Calculated properties

methyl-terminated amorphous SiO2 with residual OH (2.8 Si-CH3 and 1.4 OH per nm²), a model of SiOCH, reaction C10H23Si* + H2 → C10H24Si + H* at a full inhibitor layer of (dimethylamino)dimethyl(octyl)silane (bound by SiMe2(nOct)(NMe2) + H* → SiC10H23* + C2H7N; 0.7 per nm²), lateral cell area: 1.45 nm² | r2SCAN+rVV10 (remark: crowded by its periodic images; one patch of a glass that a learned potential made; the slab may have a lower form) | dTS(Si–H) of the bond formed in the reaction 1.75 Å | dTS(H–O) of the bond formed in the reaction 1.34 Å | H-H separation in the transition state, bond broken in the reaction 0.91 Å | dTS(Si–O) of the bond cleaved in the reaction 2.11 Å | lower bound on the imaginary frequency along the reaction coordinate at the transition state 925 1/cm | ΔZPE‡ relative to the separated reactants 0.10 eV